With ωB97M-V//ωB97X-D3(BJ), we obtain for the gas-phase dissociation TaF5(AsH3)⁻ → TaF4(AsH3)⁻ (as loosely held pieces) + F (remark: not checked against measurements) a dissociation energy at 0 K of 5.20 eV.
With rev-vdW-DF2, we obtain for Ti(NH₃)I₃* → Ti(NH₂)I₃* + H* on N/Ti-terminated TiN(100) (remark: this method puts whole depositions too far uphill) a reaction energy (each species adsorbed separately) of -0.52 eV.
With LAK on r²SCAN geometries, we obtain for a Ga atom (bonded to 5 O; to 4 O without the defect; 3.57 Å from the defect) at interstitial H (charge -1; as a hydroxyl; nearest metals Ga at 2.4 Å, Ga at 2.7 Å, In at 2.7 Å, Ga at 2.9 Å and Ga at 3.6 Å) in amorphous indium-gallium oxide (1:5 In:Ga) (remark: such values missed their lab check; a learned potential made the glass; metals trap two of the electrons, and in HSE06 such forms are almost never as stable as charge +1; includes a lasting rearrangement of the glass) a quadrupole coupling C_Q of ⁷¹Ga of 11.2 MHz.
With HSE06 on r²SCAN geometries, we obtain for an H atom (neighbours In at 1.92 Å (which has 5 O), In at 1.99 Å (5 O); nearest O at 2.61 and 2.62 Å) at an O vacancy holding two H (charge +2; as one H on metal and a hydroxyl; the missing O was bonded to 3 In and 1 Zn; nearest metals In at 2.1 Å, In at 2.1 Å, In at 2.6 Å, Zn at 2.7 Å and Ga at 3.2 Å) in a-InGaZnO₄ (cooling rate 3 K/ps) (remark: such values missed their lab check, which had only other elements; a learned potential made the glass) a quadrupole coupling C_Q of ²H of 0.058 MHz and a field-gradient asymmetry η of 0.10.
Calculations on Hf₀.₅Zr₀.₅O₂ in the monoclinic P21/c structure, Si content 3.12% of cation sites, uncompensated oxygen-vacancy content 1.56% of oxygen sites (zero pressure, one Zr₁₆Hf₁₅SiO₆₃ SQS) with HSE06 (remark: not checked against measurements) yield a mean static permittivity (at fixed strain) of 17.9, a mean optical permittivity of 4.53, a lowest principal static permittivity (at fixed strain) of 15.0, a middle principal static permittivity (at fixed strain) of 18.3 and a highest principal static permittivity (at fixed strain) of 20.3.
With PBEsol + transition-state theory with r²SCAN vibrations, we obtain for zirconium disilicide (space group Cmcm) (stoichiometric compound) (remark: the same calculation in r2SCAN missed its lab check on diffusion in compounds; a lower path may exist) a Arrhenius activation energy at 300 °C of the net-transport (not tracer) diffusivity of Zr (along a) of 4.93 eV, a log10 of the net-transport (not tracer) diffusivity of Zr in cm²/s at 100 °C (along a) of -66.2, a log10 of the net-transport (not tracer) diffusivity of Zr in cm²/s at 300 °C (along a) of -43.0 and a log10 of the net-transport (not tracer) diffusivity of Zr in cm²/s at 400 °C (along a) of -36.5.
Calculations on Co(tmeda)Cl2 adsorbed on Co(0001) (tmeda: tetramethylethylenediamine) with RPBE//rev-vdW-DF2 (remark: the same calculation in rev-vdW-DF2 missed its lab check; a bond is so stretched that an adsorbate may be little more than its pieces; some starts fell apart, so it may be short-lived) yield an adsorption energy (negative if bound) of -0.66 eV and a formation energy (against Co(s), CH4(g), NH3(g), HCl(g) and H2(g)) of 6.00 eV.
Calculations on CH₂CC* → CHCC* + H* on C49 TiSi₂(021) (Si-terminated, a < c < b setting) with RPBE//rev-vdW-DF2 (remark: not checked against measurements) yield a reaction energy (each species adsorbed separately) of -0.06 eV.
With rev-vdW-DF2//r²SCAN+rVV10, we obtain for the etch step (*Si)2Ge(OH)2 + H2O(g) → (*Si)Ge(OH)3 + *SiH (H2O breaking the Ge-Si back bond; once the site has reacted with 1 H2O) on Si0.5Ge0.5(100)-(2×1), with one H on each dimer atom (at the Ge that starts bonded to O at 1.79, O at 1.80, Si at 2.40 and Si at 2.41 Å, whose 2.41 Å bond breaks, 1.22 nm² cell) (remark: not checked against measurements; one random arrangement of the alloy) an adsorption energy before reaction (negative if bound) of -0.49 eV and a reaction energy (from the separated reactants to the product) of 0.02 eV.
With r²SCAN+rVV10, we obtain for the clean (110) surface of InP following HF adsorption to a coverage of 6.1 molecules/nm² (1.47 nm² surface cell) (remark: this method missed its lab check on level shifts) a shift of the vacuum level from the unmodified surface (against the potential deep in the slab) of 0.43 eV.
With ωB97M(2) with measured sublimation enthalpies and rev-vdW-DF2's formation energy of the solid, we obtain for the reaction Ni(PF3)4(g) + SiH3CH3(g) → NiSi(s) + 4 PF3(g) + H2(g) + CH4(g) (remark: the same calculation in ωB97M-V missed its lab check) a reaction enthalpy at 298 K of 2.34 eV.
Calculations on the reaction MoCp(CO)2(NO)* + H* → Mo(CO)2(NO)* + CpH* on Mo(321) with harmonic transition-state theory on optB88-vdW//rev-vdW-DF2 (remark: the same calculation in rev-vdW-DF2 missed its lab check on barriers; only an estimate, as no saddle converged; further bonds break past the saddle) yield a log10 of the forward rate constant in s⁻¹ (200 °C, per site at unit coverages) of -1.0, a log10 of the forward rate constant in s⁻¹ (300 °C, per site at unit coverages) of 1.6, a log10 of the forward rate constant in s⁻¹ (400 °C, per site at unit coverages) of 3.4 and a log10 of the backward rate constant in s⁻¹ (300 °C, per site at unit coverages) of 5.4.